Simulation summary

According to HSE06 hybrid DFT, Ti2OBr6 (space group Pa-3) has a volume of 52.0 Å³/atom.

According to r2SCAN meta-GGA, MoO3 (molybdenum trioxide) (space group R-3c) has a density of 4.70 g/cm³, an energy above competing phases of 106 meV/atom and a cohesive energy of 5.50 eV/atom. Experiment gives MoO3 (molybdite, orthorhombic, Pnma) a density of 4.692 g/cm³ (294 K). Experiment gives MoO3 (rhombic, Pnma) a cohesive energy of 5.5367 eV per atom (0 K).